{"compound": "gas-phase dissociative electron attachment e⁻ + MoMe → Mo⁻ + CH3", "method": "ωB97M-V//ωB97X-D3(BJ)", "remark": "not checked against measurements", "0 K thermochemical threshold energy [eV]": 1.46}
{"compound": "amorphous WO3 with 4.1 OH/nm² (model of the native oxide on W)", "system": "reaction O-[C5H13O2Si]* + Hf(NMe2)4 → O-Hf(NMe2)3* + [C5H13O2Si]NMe2 (Hf(NMe2)4 = tetrakis(dimethylamido)hafnium) at a full inhibitor layer of trimethoxy(propyl)silane (bound by Si(nPr)(OMe)3 + H* → SiC5H13O2* + CH4O; 2.0 per nm²), less one molecule per cell,, 1.46 nm² cell", "method": "r2SCAN+rVV10", "remark": "not checked against measurements; from a constrained structure, not a true saddle; one patch of a glass that a learned potential made", "apparent activation energy relative to the separated reactants [eV]": 0.17, "barrier height measured from the adsorbed state [eV]": 1.25}
{"compound": "wurtzite zinc monoxide", "system": "B substituting for Zn, charge +1, no free-carrier scattering, 1e20 defects/cm³", "method": "PBEsol (partly with r2SCAN force constants) + T-matrix and Boltzmann transport", "remark": "the same calculation in r2SCAN missed its lab check on dopants that give free carriers; the defect's scattering is probably a little low; the longest shear waves are probably too slow", "mean defect-induced phonon scattering rate at 0.5 THz [ns⁻¹]": 0.063, "mean defect-induced phonon scattering rate at 1 THz [ns⁻¹]": 0.71}
{"compound": "isolated system of one neutral neon atom and one neutral ruthenium atom", "system": "lowest electronic state found, relative to the separate atoms", "method": "scalar-relativistic PBE0", "remark": "not checked against measurements", "pair potential V(r) at r = 3 Å [eV]": 0.051}
{"compound": "N_O in amorphous In-Ga-Zn-O (In:Ga:Zn = 2:1:1)", "system": "at an O site originally bonded to In at 2.10 Å, In at 2.17 Å, In at 2.19 Å, In at 2.38 Å, Fermi level at the conduction band minimum, against ½N2 and ½O2", "method": "r²SCAN", "remark": "a learned potential made the glass; not checked against measurements, and a related check on crystals missed; one site in one model", "energy required to form the defect in charge state -1 [eV]": 3.81}
{"compound": "Mo(NMe2)4 adsorbed on bare Cu(111)", "system": "coverage 0.67 per nm², intact", "method": "vdW-DF2", "remark": "the same calculation in r2SCAN+rVV10 missed its lab check", "energy of adsorption, negative when adsorption is favorable [eV]": -0.32}
{"compound": "amorphous SiO2 surface carrying 4.1 × 10¹⁴ OH/cm²", "system": "loss peak (mostly the O-H stretch of hydrogen-bonded OH bonded to Si) in the infrared difference spectrum (after less before, reacting groups only, field normal to the surface, 20 cm-1 line width) of the step O-H* + O-SiCl3* → (O)2SiCl2* + HCl (earlier: SiCl4 binds at O-H and loses Cl as HCl), 1.5 nm² cell", "method": "r2SCAN+rVV10", "remark": "such values missed their lab check in r2SCAN+rVV10; one small patch, and a learned potential made the glass; the product may have lower forms", "ω_harm [cm^-1]": 3745}
{"compound": "amorphous InGaZnO4 generated with a cooling rate of 270 K/ps", "system": "O atom (bonded to 2 In and 1 Ga; 3.05 Å from the defect) at an O vacancy holding one H (charge +1; as H on metal; the missing O was bonded to 1 In, 1 Ga and 1 Zn; nearest metals Ga at 1.8 Å, Zn at 1.9 Å, In at 2.2 Å, Zn at 3.2 Å and Ga at 3.2 Å)", "method": "LAK on r2SCAN geometries", "remark": "such values missed their lab check; a learned potential made the glass", "nuclear quadrupole coupling constant C_Q of ¹⁷O [MHz]": 4.33}
{"compound": "gaseous GaMe(SiMe3)⁻", "system": "singlet, anion of: methyl(trimethylsilyl)gallium", "method": "ωB97X-D3(BJ)", "net Hirshfeld charge on the Ga atom [e]": -0.24, "Hirshfeld charge on the CH₃ ligand [e]": -0.35, "Hirshfeld charge on the trimethylsilyl ligand [e]": -0.41}
{"compound": "Sc+W co-substituted Hf0.5Zr0.5O2 with the tetragonal P42/nmc structure (cation-site fractions: 6.25% Sc, 3.12% W)", "system": "stress-free, one quasi-random Zr15Hf14Sc2WO64 cell", "method": "GGA-PBEsol", "remark": "not checked against measurements", "smallest of the three pseudocubic lattice parameters [Å]": 5.056, "intermediate pseudo-cubic cell parameter [Å]": 5.056, "longest edge of the pseudocubic cell [Å]": 5.171}
{"compound": "the aqueous conversion of [In(NH3)3(H2O)3]³⁺ (octahedral, singlet) to [In(NH3)3(H2O)2]³⁺ (trigonal bipyramidal, singlet)", "system": "balanced by liquid water", "method": "ωB97M-V/SMD//B3LYP-D4 with no outer waters", "remark": "not checked against measurements", "standard free energy change ΔG° at 25 °C [kJ mol⁻¹]": 20.2}
{"compound": "β-Si3N4(0001) with 6.0 OH and 6.0 NH per nm²", "system": "reaction N-H* + Hf(NMe2)4 → N-Hf(NMe2)3* + HNMe2 (Hf(NMe2)4 = tetrakis(dimethylamido)hafnium), 1.50 nm² cell, gas at 10 Pa", "method": "transition-state theory on optB88-vdW//r2SCAN+rVV10", "remark": "r2SCAN+rVV10 missed its lab check on sticking probabilities; an upper limit; from a constrained structure, not a true saddle; the slab has a lower form; with estimated vibrations", "decadic logarithm of the rate coefficient in s⁻¹ for reaction out of the adsorbed state at 250 °C": 7.3}